First-principles data

formula & system & method & remark & E$_{ads}$ of the molecule (negative = bound) [eV] \\
\hline
bare Cu(111) & bis(ethylcyclopentadienyl)ruthenium adsorbed on a full inhibitor layer of methanesulfonic acid (bound by MeSO3H → CH3SO3* + ½ H2; 5.4 per nm²), 1.48 nm² cell & r2SCAN+rVV10 & not checked against measurements; the reference layer relaxed to a lower form & -0.66 \\
a-Al$_{2}$O$_{3}$ slab with 7.2 surface OH per nm² & WCl5 adsorbed on a full inhibitor layer of aniline (bound by aniline + OH* → C6H6N* + H2O; 4.5 per nm²), less one molecule per cell,, 1.11 nm² cell & rev-vdW-DF2//r2SCAN+rVV10 & not checked against measurements; one patch of a glass that a learned potential made; the slab has a lower form & -0.56 \\
W(110) (clean surface) & tetrakis(ethylmethylamido)hafnium adsorbed on a full inhibitor layer of acetic acid (bound by AcOH → C2H3O2* + ½ H2; 7.4 per nm²), less one molecule per cell,, 1.48 nm² cell & r2SCAN+rVV10 & not checked against measurements & -0.60 \\
amorphous SiO2 with 4.1 OH per nm² & tetrakis(tert-butoxo)hafnium adsorbed on a full inhibitor layer of butylphosphonic acid (bound by BuPO3H2 + OH* → PC4H10O3* + H2O; 3.4 per nm²), less one molecule per cell,, 1.45 nm² cell & rev-vdW-DF2//r2SCAN+rVV10 & not checked against measurements; one patch of a glass that a learned potential made; the slab has a lower form & -0.84 \\
wurtzite-structure (B4) CoO(0001) with 5.7 bridging OH per nm², standing in for the native oxide of cobalt & tetrakis(dimethylamido)molybdenum adsorbed, 1.40 nm² cell & r2SCAN+rVV10 & not checked against measurements; an electron probably moves on adsorption; includes a rearrangement of the surface & -2.00 \\
Ru(0001) (clean surface) & tetrakis(dimethylamido)hafnium adsorbed on a full inhibitor layer of methanethiol (bound by MeSH → CH3S* + ½ H2; 6.3 per nm²), less one molecule per cell,, 1.57 nm² cell & r2SCAN+rVV10 & not checked against measurements; the inhibitors move aside, over an unknown barrier & -0.77 \\
bare C54 TiSi$_{2}$(001) surface & tricarbonyl(1,3-cyclohexadiene)ruthenium adsorbed, 1.57 nm² cell & RPBE//r2SCAN+rVV10 & not checked against measurements; includes a rearrangement of the surface; the adsorbed molecule has a nearly broken bond; the slab has a lower form & -0.75 \\
Pt(111) (clean surface) & bis(cyclopentadienyl)dihydridomolybdenum adsorbed, 1.07 nm² cell & RPBE//r2SCAN+rVV10 & not checked against measurements; its electronic state is in doubt; the adsorbed molecule has a nearly broken bond & -0.43 \\
F-terminated amorphous HfO$_{2}$ (6.7 F nm⁻²) & aniline adsorbed, 1.19 nm² cell & rev-vdW-DF2//r2SCAN+rVV10 & not checked against measurements; includes a rearrangement of the surface; one patch of a glass that a learned potential made; the slab has a lower form & -1.36 \\
bare TiN(100) & bis(cyclopentadienyl)ruthenium adsorbed on a full inhibitor layer of butanal (bound by butanal → C4H7O* + ½ H2; 5.6 per nm²), less one molecule per cell,, 1.78 nm² cell & optB88-vdW//r2SCAN+rVV10 & not checked against measurements & -0.76 \\
Cl-capped silicon (100)-(2×1) surface, one Cl on each atom of the dimers & AsH3 adsorbed, 1.18 nm² cell & ωB97M-V//r2SCAN+rVV10 & not checked against measurements & -0.17 \\
(2×1)-reconstructed Si$_{0.5}$Ge$_{0.5}$(100) with each dimer atom capped by one Cl & PCl3 adsorbed, 1.22 nm² cell & ωB97M-V//r2SCAN+rVV10 & not checked against measurements; one random arrangement of the alloy & -0.35 \\
amorphous Si$_{3}$N$_{4}$ film surface with NH$_{2}$ and NH site densities of 4.3 and 4.3 nm⁻², respectively & dicarbonyl(cyclopentadienyl)(ethyl)ruthenium adsorbed on a full inhibitor layer of acetylacetone (enol) (bound by Hacac + NH2* → C5H7O2* + NH3; 3.4 per nm²), 1.16 nm² cell & HSE06-D3(BJ)//r2SCAN+rVV10 & not checked against measurements; one patch of a glass that a learned potential made; the slab has a lower form & -0.66 \\
Mo(110) (clean surface) & (cyclopentadienyl)trimethoxohafnium adsorbed, 1.12 nm² cell & r2SCAN+rVV10 & - & -3.34 \\
a-TiO$_{2}$ slab with 4.1 surface OH per nm² & MoO2Cl2 adsorbed on a full inhibitor layer of butylphosphonic acid (bound by BuPO3H2 + OH* → PC4H10O3* + H2O; 3.4 per nm²), less one molecule per cell,, 1.46 nm² cell & HSE06-D3(BJ)//r2SCAN+rVV10 & not checked against measurements; one patch of a glass that a learned potential made; the reference layer relaxed to a lower form & -0.94 \\
hydroxylated monoclinic ZrO2(-111), with 4.5 bridging OH per nm² & tetrakis(dimethylamido)hafnium adsorbed on a full inhibitor layer of butylphosphonic acid (bound by BuPO3H2 + OH* → PC4H10O3* + H2O; 4.5 per nm²), less one molecule per cell,, 1.33 nm² cell & r2SCAN+rVV10 & not checked against measurements; the reference layer relaxed to a lower form & -0.83 \\
Cu$_{2}$O(100) with a bridging OH density of 5.6 nm⁻², as a model of the native oxide on Cu & (benzene)(1,3-cyclohexadiene)ruthenium adsorbed, 1.43 nm² cell & rev-vdW-DF2//r2SCAN+rVV10 & not checked against measurements & -0.74 \\
a-Ta$_{2}$O$_{5}$ slab with 4.7 surface OH per nm² & MoO2Cl2 adsorbed on a full inhibitor layer of bis(dimethylamino)dimethylsilane (bound by SiMe2(NMe2)2 + H* → SiC4H12N* + C2H7N; 3.1 per nm²), less one molecule per cell,, 1.27 nm² cell & HSE06-D3(BJ)//r2SCAN+rVV10 & not checked against measurements; a better pose may have been missed; one patch of a glass that a learned potential made; the slab has a lower form & -0.57 \\
amorphous InGaZnO4 with 6.9 OH per nm² & MoO2Cl2 adsorbed on a full inhibitor layer of (dimethylamino)trimethylsilane (bound by SiMe3(NMe2) + H* → SiC3H9* + C2H7N; 3.4 per nm²), 1.16 nm² cell & rev-vdW-DF2//r2SCAN+rVV10 & not checked against measurements; one patch of a glass that a learned potential made; the slab has a lower form & -0.27 \\
bare Co(0001) & tricarbonyl(trimethylenemethane)ruthenium adsorbed on a full inhibitor layer of (dimethylamino)trimethylsilane (bound by SiMe3(NMe2) → SiC5H14N* + ½ H2; 2.0 per nm²), 1.47 nm² cell & rev-vdW-DF2//r2SCAN+rVV10 & not checked against measurements; it binds more strongly between the inhibitors & -0.57 \\
OH-terminated a-MoO$_{3}$ (4.1 OH/nm²) as a model for molybdenum native oxide & tetraisopropoxohafnium adsorbed, 1.46 nm² cell & r2SCAN+rVV10 & not checked against measurements; includes a rearrangement of the surface; one patch of a glass that a learned potential made & -2.01 \\